Simulation summary

According to DFT-PBEsol, a neutral Pd-on-Al antisite in Pt2PdAl (P4/mbm) (32-atom cell, from the pure elements) has a formation energy E_f of 3.28 eV.

According to DFT-r2SCAN, a neutral vacancy on the O sublattice (site 1 of 5) in Ba2HO6Os (Cm) (30-atom supercell, referenced to the pure elements) (remark: not the ground state) has a formation energy E_f of 3.49 eV.

At the DFT-HSE06 level, a neutral vacancy on the Si sublattice in Ge5Si2 (Imma) (28-atom supercell, Si-rich conditions) (remark: doubtful: it includes the strain energy of another functional's geometry) shows a formation energy E_f of 3.00 eV.

According to PET-MAD-S 1.6 (machine-learned potential), a neutral Ti vacancy in Zr3Ti2Pt3 (P63/mcm) (32-atom cell, from the pure elements) has a formation energy E_f of 2.08 eV.

According to DFT-HSE06, a neutral Ru-on-Zr antisite (site 3 of 3) in Zr5Ru6Al (Immm) (24-atom cell, from the pure elements) (remark: doubtful: it includes the strain energy of another functional's geometry) has a formation energy E_f of 3.42 eV.

According to WC, a neutral vacancy on the Ni sublattice (site 1 of 2) in Al3CuNi2 (P21/m) (24-atom supercell, referenced to the pure elements) (remark: doubtful: it includes the strain energy of another functional's geometry) has a formation energy E_f of 1.38 eV.

At the DFT (LDA) level, a neutral Cu vacancy in Zr4NiCu (P4/mcc) (24-atom cell, from the pure elements) (remark: doubtful: it includes the strain energy of another functional's geometry) shows a formation energy E_f of 1.46 eV.

According to PET-MAD-S 1.6 (machine-learned potential), a neutral vacancy on the Ru sublattice in Ge4NiRu (Fmmm) (24-atom supercell, referenced to the pure elements) has a formation energy E_f of 1.57 eV.

According to PET-OMAD-S (machine-learned potential), a neutral vacancy on the S sublattice (site 5 of 7) in S7Ta2TeW2 (P3m1) (36-atom supercell, referenced to the pure elements) (remark: doubtful: it includes the strain energy of another functional's geometry) has a formation energy E_f of 3.30 eV.

According to rVV10, a neutral Cl vacancy (site 1 of 3) in TaCl4 (C2/m) (40-atom cell, Cl-rich) has a formation energy E_f of 4.13 eV.

At the vdW-DF2 level, a neutral interstitial Li atom in B5N4P (Imm2) (70-atom supercell, referenced to the pure elements) (remark: doubtful: it includes the strain energy of another functional's geometry) shows a formation energy E_f of 5.62 eV.

According to DFT-PBEsol, a neutral Cu-on-Ca antisite in Ca2Cu2PAs (P-6m2) (24-atom cell, from the pure elements) has a formation energy E_f of 3.48 eV.

According to PET-OMAD-S (machine-learned potential), a neutral Y-on-Hf antisite in YHfSb (P4/nmm) (24-atom cell, from the pure elements) has a formation energy E_f of 0.02 eV.

At the r2SCAN+SOC level, a neutral Zr-on-Hf antisite defect in HfZr2 (P6/mmm) (36-atom supercell, Zr-rich conditions) (remark: doubtful: it includes the strain energy of another functional's geometry) shows a formation energy E_f of -0.04 eV.

According to DFT-r2SCAN, a neutral Mg-on-Zn antisite (site 1 of 2) in MgZnO2 (P-421m) (32-atom cell, from the pure elements) has a formation energy E_f of -2.38 eV.

According to DFT-PBEsol, a neutral vacancy on the In sublattice in AuIn2Pd9 (P4/mmm) (24-atom supercell, referenced to the pure elements) has a formation energy E_f of 3.49 eV.